With r²SCAN, we obtain for Cu3P8S6Cl3 (space group #62) an E_hull of 0.0 meV per atom, a cohesive energy (E_coh) of 3.40 eV atom⁻¹ and a crystal density of 2.59 g cm⁻³.
With r²SCAN, we obtain for Sr2RhZrO6 (space group #225) an abs. cross section per particle volume (small sphere in water, 400–700 nm) of 2.4 μm²/μm³ and an abs. cross section per particle volume (small sphere in water, 700–1350 nm) of 1.3 μm²/μm³.
With r²SCAN, we obtain for PdAg5Zn6 (space group #71) a mean ε2 over 800–2500 nm (interband only, no Drude term) of 11.
Calculations on the 237Np Mössbauer spectrum of Na2NpTi2S6 (space group C2/m) with r²SCAN yield a δ(Np) relative to NpAl2 of 2 mm/s.
Calculations on BaAu2Al2 (space group C2/c) with r²SCAN yield a perceptual lightness L* of 77, a CIELAB red-green coordinate a* of 0.00, a b* coordinate in CIELAB colour space of 4 and a chroma C* of 4.
With r²SCAN, we obtain for CaLaSi2 (space group #26) a net magnetization of 0.1 μ_B/atom.
With r²SCAN+rVV10, we obtain for MgAsSe3 (space group #148) an energy offset between the first and second valence bands of 0.06 eV.
With r²SCAN, we obtain for Ca2YRh9 (space group #166) an energy width ΔE of the hyperbolic window of 0.00 eV and a mean ε2 over 800–2500 nm (interband only, no Drude term) of 60.
With HSE, we obtain for Nb2Rh2GaBi (space group #122) a theoretical band gap of 1.1 eV.
With r²SCAN, we obtain for Cu3AsS3 (space group #15) an E_hull of 57 meV per atom, a cohesive energy (E_coh) of 3.58 eV atom⁻¹ and a crystal density of 4.85 g cm⁻³. Experimentally, Cu3AsS3 (I-43m) has a density of 4.5 g/cm³ (approximate).
With r²SCAN+rVV10, we obtain for C12H17ClN3O6 (space group #43) a mean Bader basin volume V_Bader of C of 8.9 Å^3, a mean Bader basin volume V_Bader of H of 6.0 Å^3, a mean Bader basin volume V_Bader of O of 17.5 Å^3, a mean Bader basin volume V_Bader of N of 10.1 Å^3 and a mean Bader basin volume V_Bader of Cl of 5.7 Å^3.
Calculations on Ra2Cu2PaSe5 (space group #12) with r²SCAN+rVV10 yield an E_hull of 0.0 meV per atom, a cohesive energy (E_coh) of 4.72 eV atom⁻¹, a crystal density of 7.45 g cm⁻³ and a ΔEf with SOC of -1.526 eV atom⁻¹.